Computed values

* a-InGaZnO4 cooled at a rate of 3 × 10¹² K/s, Ga atom (bonded to 4 O; 3.22 Å from the defect) at an O vacancy (charge 0; the missing O was bonded to 2 Ga and 1 Zn; nearest metals Zn at 1.4 Å, Ga at 1.6 Å, Ga at 2.6 Å, Ga at 3.2 Å and Zn at 3.5 Å): r²SCAN (remark: not checked against measurements; a learned potential made the glass; with the core hole its sign may differ) initial-state chemical shift of the Ga 1s binding energy from its mean in the defect-free film -0.01 eV, initial-state Ga 1s core-level binding energy shift relative to the same atom in the defect-free structure -0.01 eV